- Tl3AsSe3 (thallium arsenic selenide) [R3m, no. 160]: r²SCAN+rVV10 theoretical density 7.63 g/cm3, energy relative to competing phases -24 meV atom⁻¹, E_coh per atom 2.97 eV per atom [observed: density 7.83 g/cm³]
- CaB2O4 (calcium metaborate) [P2_1/c, no. 14]: r2SCAN heat of formation -2.9 eV per atom [observed: CaB2O4 (Pbcn): formation enthalpy -2077 kJ/mol (298 K)]
- Ge2SeS [Pmn21]: r²SCAN with spin-orbit coupling band gap calculated with r2SCAN including spin-orbit coupling 1.20 eV
- AgGaTeS [Pna2_1, no. 33], temperature: 900, bands: hse06, carriers: electrons, doping: 19: strained cells' levels (r²SCAN, without spin-orbit coupling) deformation potential Ξ of the conduction band 6.2 eV
- Tl2NiMnO6 [R3], (0001) surface: r²SCAN+U (remark: may be polar) surface energy 1.2 J/m2
- alpha-chromium sesquioxide, gap: own, wavelength: 193, thickness: 500: r²SCAN with independent particles and r²SCAN's gap variation of the optical absorption onset with polarisation 0.02 eV, linear absorption coefficient at a wavelength of 193 nm 100.13 per μm, photovoltaic efficiency limit for an absorber thickness of 500 nm 9.5 %, IPA optical dielectric constant 6.57 [observed: electronic permittivity 6.5 (square of refractive index)]
- Nb5MoGa2 [P-4m2, no. 115]: r2SCAN mean atomic volume 17 Å3/atom
- NaHoF4 (sodium holmium tetrafluoride) [P4/nbm, no. 125]: r²SCAN0 (remark: 4f levels left out) theoretical band gap E_g 10.6 eV
- WSeS (tungsten sulfide selenide) [P-6m2, no. 187]: r²SCAN+rVV10 heat of formation -0.7 eV per atom
- LuZrCdTl5 [P4/mmm, no. 123], (112) face: r2SCAN surface energy 0.6 J/m2
- Ca2PtO4 [Pbam, no. 55]: r2SCAN net magnetic moment μ 0.0 μ_B/atom
- Pa3C [Immm], (001) surface: r²SCAN+rVV10 surface energy 1.8 J/m2